compound & space group & system & method & remark & result \\
\hline
monoclinic HfO2 & P21/c & C on O's site next to Ta on Hf's site, in its lowest form at each charge & DD-r2SCAN & its two charges lie on unlike sites or axes; not checked against measurements & charge-state transition level (2+/-) referenced to the VBM 3.12 eV; rate of change with pressure of ET − EV for the (+2/-1) level 8 meV/GPa; pressure coefficient of the (+2/-1) transition level relative to the conduction band, as depth below the CBM -1 meV/GPa \\
α-cristobalite SiO₂(101) slab with single (Q3) silanols at a coverage of 4.9 nm⁻² & - & Fe atom (in C8H17FeN2; bonded to 2 N, and to 2 O of the surface) of the adsorbed product of the step O-H* + Fe(iPr-amd)2 → O-Fe(iPr-amd)* + HiPr-amd (iPr-amd = N,N'-diisopropylacetamidinato), surface coverage 0.61 nm⁻² & r2SCAN on r2SCAN+rVV10 geometries & the product may have lower forms & Fe Bader charge (ground state) 1.34 e; ground-state μ_spin(Fe) 3.51 μB \\